Within SevenNet-0 (machine-learned potential), Co3 Hf2 Zn1 (No. 164) is found to have an elastic constant C44 of 14.94 GPa, a Poisson's ratio (Hill average) of 0.431, a longitudinal speed of sound in a polycrystal of 4.085 km/s, a transverse speed of sound in a polycrystal of 1.419 km/s and an elastic Debye temperature of 197.8 K. Cl7 Nb3 Te1 (No. 156) was studied in SevenNet-l3i5+D3(BJ) (machine-learned potential), where its elastic constant C44 equals 2.54 GPa and its Poisson's ratio (Hill average) equals 0.289. Tl1 Y3 (No. 221) was studied in PBEsol, where its elastic constant C44 equals 30.98 GPa, its Poisson's ratio (Hill average) equals 0.277, its longitudinal speed of sound in a polycrystal equals 3.522 km/s, its transverse speed of sound in a polycrystal equals 1.957 km/s and its elastic Debye temperature equals 215.3 K. Within PBEsol, H3 Ru1 (No. 221) (lattice fixed to that of FeH3) is found to have an elastic constant C44 of 116.0 GPa, a Poisson's ratio (Hill average) of 0.349, a longitudinal speed of sound in a polycrystal of 9.211 km/s, a transverse speed of sound in a polycrystal of 4.438 km/s and an elastic Debye temperature of 910.5 K. Within PET-MAD-S 1.6 (machine-learned potential), BaIrGe (P4/nmm) is found to have an elastic constant C44 of 4.35 GPa and a Poisson's ratio (Hill average) of 0.269. Within HISS, Heusler TiRu2Al (No. 225) is found to have an elastic constant C44 of 97.23 GPa, a Poisson's ratio (Hill average) of 0.309, a longitudinal speed of sound in a polycrystal of 6.791 km/s, a transverse speed of sound in a polycrystal of 3.571 km/s and an elastic Debye temperature of 498.4 K. BaGe2Te3 (P-3m1) was studied in PET-MAD-S 1.6 (machine-learned potential), where its elastic constant C44 equals 39.71 GPa, its Poisson's ratio (Hill average) equals 0.244, its longitudinal speed of sound in a polycrystal equals 3.619 km/s, its transverse speed of sound in a polycrystal equals 2.105 km/s and its elastic Debye temperature equals 218.9 K. Co1 Ni2 Ti1 (No. 123) was studied in SevenNet-0 (machine-learned potential), where its elastic constant C44 equals 70.23 GPa, its Poisson's ratio (Hill average) equals 0.362, its longitudinal speed of sound in a polycrystal equals 5.711 km/s, its transverse speed of sound in a polycrystal equals 2.659 km/s and its elastic Debye temperature equals 392.7 K. magnesium metaphosphate (No. 162) was studied in MACE-MPA-0 (machine-learned potential), where its elastic constant C44 equals 61.11 GPa, its Poisson's ratio (Hill average) equals 0.236, its longitudinal speed of sound in a polycrystal equals 8.934 km/s, its transverse speed of sound in a polycrystal equals 5.249 km/s and its elastic Debye temperature equals 837.2 K. Fe2 Ga5 In1 Y8 (No. 139) was studied in PET-OMat-S (machine-learned potential), where its elastic constant C44 equals 38.92 GPa, its Poisson's ratio (Hill average) equals 0.270, its longitudinal speed of sound in a polycrystal equals 4.022 km/s, its transverse speed of sound in a polycrystal equals 2.258 km/s and its elastic Debye temperature equals 264.8 K. Ge2 Pt1 Ti6 (No. 189) was studied in PET-MAD-S 1.6 (machine-learned potential), where its elastic constant C44 equals 83.08 GPa, its Poisson's ratio (Hill average) equals 0.293, its longitudinal speed of sound in a polycrystal equals 5.526 km/s, its transverse speed of sound in a polycrystal equals 2.991 km/s and its elastic Debye temperature equals 390.3 K. Within PET-OMat-S (machine-learned potential), γ-MoC (P-6m2) is found to have an elastic constant C44 of 212.4 GPa, a Poisson's ratio (Hill average) of 0.230, a longitudinal speed of sound in a polycrystal of 8.694 km/s, a transverse speed of sound in a polycrystal of 5.147 km/s and an elastic Debye temperature of 777.7 K. In the lab, MoC (phase not stated) shows a Poisson's ratio of 0.2038 (298 K, sample density 7.60 g/cm3, not fully dense) and a Debye temperature of 620 K. Cu1 Rh3 Sc4 (No. 123) was studied in MACE-MPA-0 (machine-learned potential), where its elastic constant C44 equals 48.43 GPa, its Poisson's ratio (Hill average) equals 0.314, its longitudinal speed of sound in a polycrystal equals 5.195 km/s, its transverse speed of sound in a polycrystal equals 2.705 km/s and its elastic Debye temperature equals 351.0 K. Hf2TaMn3 (R-3m) was studied in MACE-MPA-0 (machine-learned potential), where its elastic constant C44 equals 47.30 GPa, its Poisson's ratio (Hill average) equals 0.346, its longitudinal speed of sound in a polycrystal equals 4.804 km/s, its transverse speed of sound in a polycrystal equals 2.330 km/s and its elastic Debye temperature equals 310.9 K. Al3 In4 P6 Sb1 (No. 160) was studied in PET-OMAD-S (machine-learned potential), where its elastic constant C44 equals 26.49 GPa, its Poisson's ratio (Hill average) equals 0.302, its Vickers hardness (empirical estimate) equals 4.603 GPa, its longitudinal speed of sound in a polycrystal equals 5.103 km/s, its transverse speed of sound in a polycrystal equals 2.717 km/s and its elastic Debye temperature equals 311.8 K. Within PET-OMat-S (machine-learned potential), Ni1 Pd2 Ta1 (No. 139) is found to have an elastic constant C44 of 103.7 GPa, a Poisson's ratio (Hill average) of 0.329, a longitudinal speed of sound in a polycrystal of 5.043 km/s, a transverse speed of sound in a polycrystal of 2.547 km/s and an elastic Debye temperature of 348.5 K. Within PET-OMat-S (machine-learned potential), In5 Ru1 Sc1 (No. 123) is found to have an elastic constant C44 of 31.88 GPa, a Poisson's ratio (Hill average) of 0.320, a longitudinal speed of sound in a polycrystal of 3.874 km/s, a transverse speed of sound in a polycrystal of 1.995 km/s and an elastic Debye temperature of 235.9 K. Within MACE-MPA-0+D3(BJ) (machine-learned potential), Ta4Ir5As5 (I-4) is found to have an elastic constant C44 of 21.49 GPa, a Poisson's ratio (Hill average) of 0.447, a longitudinal speed of sound in a polycrystal of 4.151 km/s, a transverse speed of sound in a polycrystal of 1.286 km/s and an elastic Debye temperature of 164.2 K. Within PET-OMat-S (machine-learned potential), Hg2 Mg1 Se5 Zn2 (No. 160) is found to have an elastic constant C44 of 15.40 GPa, a Poisson's ratio (Hill average) of 0.334, a longitudinal speed of sound in a polycrystal of 3.464 km/s, a transverse speed of sound in a polycrystal of 1.728 km/s and an elastic Debye temperature of 192.2 K. Within PET-OMat-S (machine-learned potential), B6 Sc1 V2 (No. 191) (P6/mmm atomic arrangement with 42% mixed pairs) is found to have an elastic constant C44 of 227.2 GPa, a highest zone-centre vibration of the computed cell of 913.9 cm⁻¹, an energy relative to the P6/mmm order with 50% unlike pairs of -12.39 meV/atom, a Poisson's ratio (Hill average) of 0.137, a longitudinal speed of sound in a polycrystal of 10.83 km/s and a transverse speed of sound in a polycrystal of 7.025 km/s. Within MACE-MPA-0 (machine-learned potential), C3 In1 Lu1 N6 (No. 146) is found to have an elastic constant C44 of 25.00 GPa, a Poisson's ratio (Hill average) of 0.358, a longitudinal speed of sound in a polycrystal of 5.616 km/s, a transverse speed of sound in a polycrystal of 2.640 km/s and an elastic Debye temperature of 359.5 K. Within PET-OMat-S (machine-learned potential), Pt3 Zn2 (No. 166) is found to have an elastic constant C44 of 23.04 GPa, a Poisson's ratio (Hill average) of 0.380, a longitudinal speed of sound in a polycrystal of 3.690 km/s, a transverse speed of sound in a polycrystal of 1.622 km/s and an elastic Debye temperature of 220.3 K. Within PET-OMat-S (machine-learned potential), Cu1 P1 Pt5 (No. 123) (lattice fixed to that of Pt5AgP) is found to have an elastic constant C44 of 40.55 GPa, a Poisson's ratio (Hill average) of 0.368, a longitudinal speed of sound in a polycrystal of 3.792 km/s, a transverse speed of sound in a polycrystal of 1.735 km/s and an elastic Debye temperature of 231.8 K. Within MACE-MPA-0 (machine-learned potential), Zn3Y2O6 (R3m) is found to have an elastic constant C44 of 40.83 GPa, a Poisson's ratio (Hill average) of 0.342, a longitudinal speed of sound in a polycrystal of 6.008 km/s, a transverse speed of sound in a polycrystal of 2.942 km/s and an elastic Debye temperature of 406.1 K.